{"formula": "copper(111) (Fm-3m)/tantalum borate (110) (I4₁/amd) interface", "xc": "r2SCAN+rVV10", "shortest distance across [Å]": 1.99, "interface dipole [eV]": -0.177}
{"formula": "P4/nmm BiOCl(001) on P-43m Cu3NbSe4(100)", "xc": "r2SCAN+rVV10", "shortest distance across [Å]": 2.36}
{"formula": "Pm-3m FeCo(110) on F-43m BAs(110)", "xc": "r2SCAN+rVV10", "shortest distance across [Å]": 2.20, "interface dipole [eV]": 0.222}
{"formula": "ruthenium dioxide (100) (P4₂/mnm)/tricalcium tungstate (010) (P2₁/c) interface", "xc": "r2SCAN+rVV10", "shortest distance across [Å]": 1.89, "interface dipole [eV]": 1.30}
{"formula": "ruthenium dioxide (100) (P4₂/mnm)/ceria(110) (Fm-3m) interface", "xc": "r2SCAN+rVV10", "shortest distance across [Å]": 1.91, "interface dipole [eV]": 1.94}
{"formula": "indium(101) (I4/mmm)/boron subphosphide (0001) (R-3m) interface", "xc": "r2SCAN+rVV10", "shortest distance across [Å]": 2.33, "interface dipole [eV]": -0.820}
{"formula": "I4/mmm In(001) on Pmc21 InGaN2(010) [wurtzite (10-10)]", "xc": "r2SCAN+rVV10", "shortest distance across [Å]": 2.20, "interface dipole [eV]": -0.287}
{"formula": "yttrium disilicide (001) (I4₁/amd)/calcium sulfide (100) (Fm-3m) interface, fit 2", "xc": "r2SCAN+rVV10", "shortest distance across [Å]": 2.75, "interface dipole [eV]": 1.12}